crystal & space group & method & reflectivity (450 nm) [%] & reflectivity (550 nm) [%] & reflectivity (633 nm) [%] & reflectivity (650 nm) [%] \\
\hline
Sr$_2$ZnBiSb & P2$_1$/m & r²SCAN+rVV10 & 45 & 43 & 39 & 38 \\
InTeS & Cmcm & r²SCAN+rVV10 & 37 & 36 & 31 & 30 \\
Rh$_4$BeSi$_2$ & P4/mmm & DFT (r2SCAN) & 44 & 48 & 53 & 53 \\
LaAu$_2$Al$_5$ & Immm & DFT (r2SCAN) & 65 & 61 & 59 & 58 \\
Pd$_4$CuAg & P4/mmm & DFT (r2SCAN) & 57 & 63 & 66 & 67 \\
HoHg & Pm-3m & DFT (r2SCAN) & 53 & 49 & 48 & 49 \\
NbRh6Ir2 & C2/m & DFT (r2SCAN) & 70 & 73 & 74 & 74 \\
Hf$_2$RuB$_2$ & P4/mbm & DFT (r2SCAN) & 49 & 54 & 55 & 55 \\
MgCu2Au2 & C2/m & DFT (r2SCAN) & 51 & 66 & 83 & 85 \\
Y$_3$Mg$_3$Cu$_2$Au & P$\bar{6}$2m & DFT (r2SCAN) & 53 & 69 & 64 & 63 \\
Mn3AuN & Pm-3m & DFT (r2SCAN) & 44 & 45 & 49 & 47 \\
La$_5$NbN$_6$ & C2/m & DFT (r2SCAN) & 27 & 24 & 21 & 20 \\